cubic spinel zinc germanate [No. 227] / r2SCAN / magnetic moment per atom: 0.0 μB per atom
LaBi(PO4)2 [I-4m2] / r2SCAN / magnetic moment per atom: 0.0 μB per atom
cubic BaLaAl4 [No. 216] / r2SCAN / magnetic moment per atom: 0.0 μB per atom
LaZrTaO6 [P312] / PBE+D3 / magnetic moment per atom: 0.0 μB per atom
LaNiBi [P63/mmc] / PBE / magnetic moment per atom: 0.0 μB per atom
orthorhombic BaAuSn [No. 62] / r2SCAN / magnetic moment per atom: 0.0 μB per atom
SrNi4In [F-43m] / PBE / magnetic moment per atom: 0.0 μB per atom
La2CCl2 [Immm] / r2SCAN+rVV10 / magnetic moment per atom: 0.1 μB per atom